First-principles data

| formula | space group | system | functional | remark | result |
|---|---|---|---|---|---|
| Y$_{5}$Nb$_{2}$O$_{12}$ | C2/m | - | SOGGA | - | density of states within about 0.4 eV of the Fermi level 0.081 states/eV per atom |
| Y$_{3}$IrRhPtZn$_{3}$ | P3 | Pd incorporated on the Rh sublattice ($\mathrm{Pd_{Rh}}$), substitution level 1/6 | hybrid DFT (HSE06) | - | density of states within about 0.4 eV of the Fermi level 0.453 states/eV per atom |
| La$_{3}$Pt$_{3}$Ge | P-1 | - | DFT (PBEsol) | doubtful: it relaxed to a cell whose proportions differ from the given one's by over 8% | density of states within about 0.4 eV of the Fermi level 0.745 states/eV per atom; shear modulus (Hill average) 21.95 GPa; Young's modulus (Hill average) 61.21 GPa; Poisson's ratio (Hill average) 0.394; longitudinal speed of sound in a polycrystal 3.375 km/s; transverse speed of sound in a polycrystal 1.411 km/s |
| Nb$_{2}$Ru$_{3}$Ni$_{3}$Al$_{4}$ | P1 | neutral Ni on the Ru site ($\mathrm{Ni_{Ru}}$) (site 2 of 3), supercell size: 36 atoms | BEEF-vdW | - | density of states within about 0.4 eV of the Fermi level 0.599 states/eV per atom |
| UAgCu$_{4}$ | F-43m | In incorporated on the Ag sublattice ($\mathrm{In_{Ag}}$), In doping level: 25% | DFT (PBEsol) | not the ground state | density of states within about 0.4 eV of the Fermi level 1.321 states/eV per atom; spin polarisation near the Fermi level 74.83 %; net spin moment of the cell 6.744 μB; largest spin moment on one atom 1.650 μB |
| Ta$_{3}$TiC$_{3}$Si | Cm | neutral interstitial H atom ($\mathrm{H_{i}}$), supercell size: 24 atoms | MN15-L | - | density of states within about 0.4 eV of the Fermi level 0.294 states/eV per atom |
| Pt$_{8}$In$_{2}$P | Cmmm | Pb incorporated on the In sublattice ($\mathrm{Pb_{In}}$), substitution level 1/6 | HSE12s | - | density of states within about 0.4 eV of the Fermi level 0.312 states/eV per atom |
| AuSnSb$_{2}$ | I-42d | neutral Au on the Sb site ($\mathrm{Au_{Sb}}$), supercell size: 32 atoms | DFT (PBEsol) | - | density of states within about 0.4 eV of the Fermi level 0.446 states/eV per atom |